First-principles data

The recoil ejection of S from the surface of pristine Cu(111) after an uptake of 6.1 S atoms nm⁻² (outward normal impulse on an outermost sulfur atom bound to the surface via 3 copper neighbors, 0.66 nm² simulation cell at 0 K) was studied in r2SCAN molecular dynamics (remark: not checked against measurements), where its outward kinetic energy of the emitted sulfur atom far from the surface, estimated for a recoil of 4.769 eV equals 0.09 eV and its outward kinetic energy of the emitted sulfur atom far from the surface, estimated for a recoil of 6.345 eV equals 1.83 eV.